Computed values

NaPdPSe₄ in I4/mcm, tetragonal / PBE0@PBE / calculated smallest direct gap: 2.787 eV
Ga₄PAs₂Sb in Amm2, orthorhombic / PET-OMat-S (machine-learned potential) / bulk modulus: 57 GPa
WZrS4 in P-6m2 / GFN1-xTB (tight binding) (remark: doubtful: it relaxed to a cell whose proportions differ from the given one's by over 8%) / volume: 19.0 Å³/atom
B₄NPAs₂ in Pmm2, orthorhombic, at a pressure of 3 GPa / HSE / calculated band gap: 0.00 eV
Ge2HfTiO6 in Pmm2 / GGA-PBE / energy of formation: -2.27 eV/atom
LiAlSn₂O₆ in R3, rhombohedral / MACE-MPA-0 (machine-learned potential) / elastic constant C44: 68.18 GPa / Poisson's ratio (Hill average): 0.275 / longitudinal speed of sound in a polycrystal: 6.610 km/s / transverse speed of sound in a polycrystal: 3.685 km/s / elastic Debye temperature: 550.5 K
HfTa₃C₄ in Pm-3m, cubic, at a pressure of 7.5 GPa / GGA-PBE / lattice constant a: 4.481 Å / density: 14.20 g/cm³ / mean distance to the nearest neighbour: 2.241 Å / shortest distance from C to its first shell of neighbours: 2.241 Å / longest distance from C to its first shell of neighbours: 2.241 Å / change in volume: -2.317 %
ordered TiS₁.₅Se₀.₅ in P3m1, trigonal / PBE+D3(BJ) / density: 3.947 g/cm³ / mean distance to the nearest neighbour: 2.448 Å / lattice constant a: 3.344 Å / lattice constant c: 11.77 Å / mean distance from the Ti site to its 6 nearest neighbours: 2.462 Å
ScInN2 in C2/m, +1.6% uniaxial strain along [001], other dimensions held / LDA / calculated smallest direct gap: 1.067 eV
Ge₂SnSiO₈ in Pm, monoclinic, -0.5% equibiaxial strain in (001) / GGA-PBEsol / volume: 9.7 Å³/atom
gamma-trisilicon tetranitride / GGA-PBE / density: 3.946 g/cm³ / mean distance to the nearest neighbour: 1.816 Å / lattice constant a: 7.787 Å / shortest distance from Si to another atom: 1.786 Å; vs observed: density = 4.012 g/cm³ (γ (cubic spinel), polycrystal), a = 7.734 Å (γ (cubic spinel), synchrotron radiation)
WPt₆Al₆ in Cm, monoclinic, -2% equibiaxial strain in (001) / GGA-PBEsol / volume: 15.6 Å³/atom
Zr₄Al₃ in P6/mmm, hexagonal, +2.4% equibiaxial strain in (0001) / GGA-PBEsol / volume: 20.0 Å³/atom
Ta₂Nb₂VC₅ in Imm2, orthorhombic / PET-OMat-S (machine-learned potential) / bulk modulus: 291 GPa
ordered W₀.₁₂₅Mo₀.₈₇₅ in P2/m, monoclinic / PET-MAD-S 1.6 (machine-learned potential) / lowest optical phonon at the zone centre (negative if imaginary): 91.04 cm⁻¹
molybdenum(IV) selenide, atomically thin sheet, biaxially strained in plane by -1% / CHGNet 0.3.0 (machine-learned potential) / lowest optical phonon at the zone centre (negative if imaginary): 123.3 cm⁻¹